Calculated properties

| crystal | space group | system | method | remark | result |
|---|---|---|---|---|---|
| MnIn2SnO6 | R3 | - | GGA-PBEsol | - | net magnetization 0.49 μB per atom |
| GeSe | P63/mmc | at 1 GPa | r²SCAN | - | ΔV/V -1.623 % |
| Sc7Fe2Te2 | Imm2 | - | GGA-PBEsol | - | net magnetization 0.06 μB per atom |
| CuPo | F-43m | - | AM05 | - | electronic density of states near the Fermi level (within about 0.2 eV) 0.742 states/eV per atom; Fermi velocity averaged over the Fermi surface 6.296 10⁵ m/s |
| Si5S6 | C2/m | - | GGA-PBEsol | - | atomic volume 16.9 Å^3/atom |
| SnGeTe4 | - | sheet | vdW-DF-cx | - | WF 5.11 eV |
| TaSn2Pt2Te10 | C2/m | - | rev-vdW-DF2 | - | atomic volume 28.2 Å^3/atom |
| ScSi2 | Cmcm | - | r²SCAN-L | - | theoretical energy band gap 0.00 eV |
| LiHfIrSn | F-43m | - | HSE | - | ΔE_f -0.92 eV/atom |
| Cu3Fe2Co | Pm | at 4 GPa | MACE-MPA-0 (machine-learned potential) | doubtful | atomic volume 11.5 Å^3/atom |
| V6PdGa | Pm-3 | - | MACE-MPA-0 (machine-learned potential) | - | ΔE_f -0.17 eV/atom |
| TaIr3Al2 | P4/mmm | - | SCAN | - | electronic density of states near the Fermi level (within about 0.2 eV) 0.260 states/eV per atom |
| TaNb3B4 | Pm-3m | - | HSE | - | theoretical energy band gap 0.00 eV |
| ZnAl2O4 | P-42m | on the lattice of CdAl2O4 | GW (G0W0@r²SCAN) | - | theoretical energy band gap 4.87 eV |
| MnPt9Au2 | P4/mmm | -0.75% (100) biaxial strain | r²SCAN+SOC | - | theoretical energy band gap 0.00 eV |
| BaAuPdGe2 | I-4m2 | - | TM | doubtful: the cell isn't fully relaxed | electronic density of states near the Fermi level (within about 0.2 eV) 0.552 states/eV per atom |